First-principles data

RPBE on rescaled r2SCAN geometries run on cubic Rh (rhodium) in Fm-3m, #225, interstitial C paired with Al substituting for Rh, separated by 2.17 Å, 4 host atoms adjacent to both, 5 Rh around C, 108-site supercell (remark: not checked against measurements) finished: binding energy (positive if they attract) = -0.317 eV
r2SCAN run on amorphous InGaZnO4 with a low mass density of 5.24 g cm⁻³, In atom (bonded to 5 O and 1 H; to 6 O without the defect; 2.19 Å from the defect) at an O vacancy holding two H (charge +2; as one H on metal and a hydroxyl; the missing O was bonded to 2 In and 2 Zn; nearest metals In at 2.0 Å, In at 2.2 Å, Zn at 2.2 Å, Zn at 2.3 Å and Ga at 3.4 Å) (remark: not checked against measurements; a learned potential made the glass; without the cell's charged background, about 0.2 eV higher per unit of positive charge; with the core hole its sign may differ) finished: initial-state In 1s binding-energy shift (relative to its element's mean in the defect-free film) = -0.20 eV, initial-state In 1s binding-energy shift (relative to the same atom without the defect) = 0.38 eV
HSE06 run on vacant Ge site near the interface between a pseudomorphic Si0.5Ge0.5 layer and its Si(001) substrate, Si0.5Ge0.5 side of interface 1, d = 4.9 Å, NN = 2 Ge + 2 Si (remark: one site in one model; this method missed its lab check) finished: effective correlation energy U (charge -1) = 0.15 eV
r2SCAN molecular dynamics run on pristine W(110), one impact of a neutral 25 eV Ar atom, normally incident on a substrate at 0 K, aimed 0.1 Å off the center of the widest hollow among the outermost atoms, along a line 1.57 and 1.73 Å from two top-layer tungsten atoms, depths from the outermost substrate atom, negative on the vacuum side (remark: one trajectory, not a mean) finished: kinetic energy of the slab (at 423.4 fs) = 6.76 eV
r2SCAN+rVV10 run on acetic acid adsorbed on bare monoclinic ZrO2(-111), coverage 0.75 × 10¹⁴ cm⁻², molecular state (remark: at best metastable, as a reacted form is lower in r2SCAN+rVV10) finished: adsorption energy (negative if bound) = -1.61 eV
r2SCAN+rVV10 run on pristine Mo(110), reaction [C4H7O]* + Ru(EtCp)2 → EtCp* + [C4H7O]Ru(EtCp)* (Ru(EtCp)2 = bis(ethylcyclopentadienyl)ruthenium) at a full inhibitor layer of butanal (bound by butanal → C4H7O* + ½ H2; 5.9 per nm²), 1.54 nm² surface unit cell (remark: not checked against measurements; from a constrained structure, not a true saddle) finished: transition-state energy (relative to the separated reactants) = 7.99 eV, activation barrier (from the adsorbed state) = 8.61 eV
transition-state theory on r2SCAN+rVV10 run on a-TiO2 (4.1 OH nm⁻²) with adsorbed Mo(CO)5 formed from Mo(CO)6 by release of CO, reaction Mo(CO)5* + H2 → Mo(CO)5(H2) (which leaves the surface), 1.46 nm² slab cell, gas phase at 10 Pa (remark: not checked against measurements; one patch of a glass that a learned potential made) finished: log10 of the rate constant of desorption of the gaseous product in s⁻¹ (250 °C) = 12.3, log10 of the reaction probability per collision (250 °C) = -8.4
HSE06 run on monoclinic hafnium oxide, hafnium-site vacancy (V_Hf), charge +1, spin 1/2, about C1 symmetry, nucleus: O with 3 Hf at 2.08 to 2.19 Å and 1 O at 2.19 Å, 2.19 Å from the atom with the most spin (remark: a lower, rearranged state exists; the state is in doubt) finished: net p spin on the atom (in its PAW sphere) = 0.258 electrons
PBEsol run on pristine Ru(0001), band of the symmetric B-Cl stretch of Cl bonded to B and Ru (mixed with the motion of the slab's own bonds; skeletal bend at Ru bonded to B, Cl and 9 Ru; one mode per cell) at the reacting site after the step BCl3 → BCl2* + Cl*, 1.0 nm² supercell (remark: not checked against measurements; the product may have lower forms) finished: infrared intensity (per cell, field normal to the surface) = 2.0 km/mol
optB88-vdW//r2SCAN+rVV10 run on clean TiN (100) facet, reaction MoCl5 → MoCl5* (between the inhibitors) at a full inhibitor layer of aniline (bound by aniline → C6H6N* + ½ H2; 4.5 per nm²), 1.78 nm² surface unit cell (remark: not checked against measurements; its electronic state is in doubt; the adsorbed precursor is ionized, so this holds only at about one per cell; the top may be a constrained point on the way into the layer) finished: activation barrier (from the adsorbed state) = 1.37 eV
HSE06 on r2SCAN geometries run on amorphous indium gallium zinc oxide with an atomic ratio of In:Ga:Zn = 5:1:6, Zn atom (bonded to 4 O at 1.95 to 2.04 Å) (the lower in coupling of 2 such), pristine structure from quench run 4 (remark: such values missed their lab check; a learned potential made the glass) finished: quadrupole coupling C_Q of ⁶⁷Zn = 10.4 MHz
r2SCAN+rVV10 run on HCOOH adsorbed on bare RuAl(110), coverage 1.00 per nm², intact (remark: at best metastable, as a reacted form is lower in r2SCAN+rVV10) finished: shortest bond from adsorbate O to surface Ru = 2.23 Å, shortest bond from adsorbate C to surface Ru = 2.05 Å, shortest bond from adsorbate O to surface Al = 1.93 Å, largest change in C-O bond length on adsorption = 0.157 Å, largest change in C-H bond length on adsorption = -0.007 Å, largest change in O-H bond length on adsorption = -0.001 Å
r2SCAN run on Al-doped Si (Fd-3m, 3.9×10²⁰ cm⁻³, 0.781 at.% substitutional Al), periodic neutral impurities, r2SCAN lattice of the undoped host, spin-orbit coupling neglected (remark: not checked against measurements) finished: number of free holes per dopant = 1
HISS run on vacant O site with SH introduced, near the interface of amorphous Al2O3 on amorphous InGaZnO4, in the amorphous Al2O3, 0.6 Å away from interface 1 (remark: one site in one model; a lower structure may be missing; the passivant doesn't stay bonded at the defect; not checked against measurements) finished: passivation reaction energy (negative if exothermic) exchanging atoms with orthorhombic S8 and H2 molecules (Fermi level at mid-gap of amorphous InGaZnO4) = 0.82 eV, passivation reaction energy (negative if exothermic) from H2S, releasing 1/2 H2 (Fermi level at mid-gap of amorphous InGaZnO4) = 1.31 eV
r2SCAN ΔSCF run on alpha-quartz silica, phosphorus–fluorine defect pair (P_Si–F_O), charge -2, atom: F with 1 Si at 1.71 Å, part of the defect (remark: such values missed their lab check, which had only other elements) finished: core-level F 1s binding-energy shift (relative to F on O's site at charge +1) = -7.72 eV, initial-state part of the F 1s shift (relative to F on O's site at charge +1) = -7.27 eV, final-state (screening) part of the F 1s shift (relative to F on O's site at charge +1) = -0.45 eV
HSE06 run on w-aluminum nitride, lithium on the aluminum site (Li_Al) (remark: the host's gap may be too narrow) finished: transition level above valence band (0/-1) = 1.08 eV, transition level below conduction band (0/-1) = 4.52 eV, transition level above valence band (-1/-2) = 1.81 eV, transition level below conduction band (-1/-2) = 3.78 eV
r2SCAN+rVV10 run on wurtzite AlN with Ga replacing Al at the 180° domain wall on (21-30), IDB* inversion domain boundary, kinks every 2½ unit cells, wall step by motion of these kinks, defect charge 0, 1 defect per 82 Å² of wall (remark: not checked against measurements) finished: binding energy to the wall (positive if they attract) = 0.002 eV, size of its energy difference between the two domains = 0.000 eV
r2SCAN+rVV10 run on clean GaP (110) facet, reaction Mg(C5H5)2(g) → MgC5H5* + C5H5* (dissociative adsorption; MgC5H5 goes to the Ga atom and C5H5 to the P atom) at two top atoms that surface each other across a trough (bare Ga and bare P), surface cell area 1.25 nm² (remark: not checked against measurements) finished: adsorption energy before reaction (negative if bound) = -1.07 eV, reaction energy (from the separated reactants to the product) = -0.24 eV
r2SCAN-D4/SMD//B3LYP-D4 run on aqueous Si-Ge scission with F⁻ as the etching species (SiH(GeH3)(OH)-GeH3 cluster for SiGe), 3 additional explicit water molecules, 1 M etchant, associative mechanism (remark: this method missed its lab check) finished: Gibbs energy of the reactant complex relative to the separated reactants (25 °C) = 15.0 kJ/mol, Gibbs energy of the first transition state relative to the separated reactants (Si-F forms, 25 °C) = 36.4 kJ/mol, Gibbs energy of the first intermediate relative to the separated reactants (adduct, 25 °C) = 24.0 kJ/mol, Gibbs energy of the second transition state relative to the separated reactants (Si-Ge breaks, 25 °C) = 34.9 kJ/mol, Gibbs energy of the second intermediate relative to the separated reactants (with the bond broken and a new group on the center, 25 °C) = 27.9 kJ/mol, Gibbs energy of the third transition state relative to the separated reactants (H transfer, 25 °C) = 25.1 kJ/mol
r2SCAN run on Mo segregated at the Σ5 (210)[001] symmetric tilt grain boundary in fcc Cu, solute coverage of one atom per 0.86 nm² (remark: this method missed its lab check) finished: segregation energy from a substitutional site in bulk Cu (negative if bound) (most stable site) = -0.39 eV
r2SCAN run on amorphous indium gallium zinc oxide with an atomic ratio of In:Ga:Zn = 1:2:1, In atom (neighbours O at 2.04, 2.13, 2.25 and 2.40 Å; H at 1.78 Å; nearest metal Ga at 3.05 Å; 1.78 Å from the defect) at interstitial H (charge -1; as H on metal; nearest metals In at 1.8 Å, In at 2.6 Å, In at 3.2 Å, In at 3.4 Å and Ga at 3.4 Å) (remark: such values missed their lab check, which had only other elements; a learned potential made the glass; usually not the lowest form at this charge) finished: quadrupole coupling C_Q of ¹¹⁵In = -323 MHz, field-gradient asymmetry η = 0.49
r2SCAN-D4//ωB97X-D3(BJ) run on NH2⁻ + SiCl fragmentation channel in DEA to gaseous SiCl(NH2) (remark: not checked against measurements) finished: thermochemical threshold energy at 0 K = 3.78 eV
HSE06-D3(BJ)//r2SCAN+rVV10 run on β-Si3N4(0001) slab capped with 6.0 OH/nm² and 6.0 NH/nm², etch step (*N)SiF3 + HF(g) + H2O(g) → *NH + H2O(g) + SiF4(g) (HF breaking the last Si-N back bond, with H2O as the proton's relay; once the site has reacted with 2 HF), 1.50 nm² supercell (remark: one edge is a state of the slab's back; the surface is metastable, as it has a lower form) finished: computed gap of the thin slab with its surface states (before the step) = 5.02 eV, highest occupied level of the slab (before the step, relative to vacuum) = -7.11 eV, lowest unoccupied level of the slab (before the step, relative to vacuum) = -2.10 eV, computed gap of the thin slab with its surface states (after the step, with any gaseous product gone) = 5.02 eV, highest occupied level of the slab (after the step, with any gaseous product gone, relative to vacuum) = -7.06 eV, lowest unoccupied level of the slab (after the step, with any gaseous product gone, relative to vacuum) = -2.03 eV
r2SCAN+rVV10 run on a shorted capacitor of tetragonal (P4mm) BaTiO3 (001) between RuO2-ended SrRuO3(001) electrodes, 17 cation planes thick, ending in BaO, cubic perovskite SrRuO3 strained to fit the film, abrupt single-domain model, with La in place of all the outermost cations at its top interface, polarized away from the top interface, at the interface that the polarization points toward (remark: not checked against measurements) finished: areal density of contacts from the film's O to the electrode's Ru = 6.4 per nm², shortest length of contacts from the film's O to the electrode's Ru = 2.08 Å, mean length of contacts from the film's O to the electrode's Ru = 2.08 Å, areal density of contacts from the film's Ba to the electrode's O = 25.4 per nm², shortest length of contacts from the film's Ba to the electrode's O = 2.78 Å, mean length of contacts from the film's Ba to the electrode's O = 2.78 Å
r2SCAN-D4/SMD//B3LYP-D4 with no outer waters run on aqueous conversion of [As(C3H2O4)(OH)4]⁻ (trigonal bipyramidal, singlet, ligand bound by 1 carboxyl O) to [AsO2(C3H3O4)(OH)]⁻ (tetrahedral, singlet, ligand bound by 1 carboxyl O, protonated at carboxyl O), balanced by liquid water; ligand, in any protonation state: malonate (remark: not checked against measurements) finished: standard Gibbs energy change at 25 °C = 11.0 kJ/mol
LDA run on strontium-doped HfO2 in the polar Pca2_1 phase, Sr on 6.25% of cation sites with compensating V_O on 3.12% of O sites, single-domain (001) epitaxial film at +2% in-plane biaxial strain, single Hf30Sr2O62 SQS, 1 ∥ long axis, 3 ∥ polarization defined relative to the fluorite phase (remark: not checked against measurements) finished: piezoelectric constant d33,f of a clamped film (along its normal) = -5.85 pm/V
PBEsol ΔSCF on r2SCAN+rVV10 geometries run on clean (110)-oriented IrO2 surface, surface O atom (bonded to 2 Ir; level with the surface's top heavy atom; one of 6 alike) (remark: its lab check passed, but had no case like this; the thin slab distorts) finished: core-level O 1s binding energy (from the Fermi level, calibrated to one measured line) = 528.77 eV, core-level O 1s binding-energy shift (relative to the substrate's own line) = -1.82 eV
transition-state theory on ωB97M-V//r2SCAN+rVV10 run on OH-terminated amorphous Al2O3 (7.2 OH nm⁻²), (cyclopentadienyl)trimethoxohafnium adsorbed, 1.11 nm² slab cell, gas phase at 10 Pa (remark: not checked against measurements; one patch of a glass that a learned potential made; the slab has a lower form) finished: log10 of the equilibrium fractional coverage by the intact molecule, ignoring reactions (250 °C) = -0.1
a collision-limit estimate on ωB97M(2)//PBE0-D3(BJ) run on the gas-phase reaction [Sn(OEt)4]2 → 2 Sn(OEt)4 (remark: not checked against measurements) finished: log10 of an upper bound on the high-pressure rate constant in s⁻¹ (200 °C) = 4.5, log10 of an upper bound on the high-pressure rate constant in s⁻¹ (300 °C) = 7.4, log10 of an upper bound on the high-pressure rate constant in s⁻¹ (400 °C) = 9.3
LAK run on stack of amorphous SiO2 between TaN(001) electrodes with 4.0 extra O atoms/nm², int. 2 (remark: one small model of the interface; the same calculation in HSE06 failed its lab check) finished: electron barrier from the Fermi level to the oxide's CBM = 2.68 eV
ωB97M-V//ωB97X-D3(BJ) run on gaseous CuCp(CO), name: carbonyl(cyclopentadienyl)copper (remark: not checked against measurements) finished: vertical ionization energy = 8.02 eV, adiabatic ionization energy = 7.78 eV
r2SCAN ΔSCF on r2SCAN+rVV10 geometries run on bare Ir(111) surface, C atom (bonded to 3 H and Al) of intact adsorbed AlMe2Cl, coverage = 0.98/nm2 (remark: its lab check passed, but had no case like this; partly dissociated, with a bond stretched by over 18%) finished: core-level C 1s binding energy (from the Fermi level, calibrated to one measured line) = 282.84 eV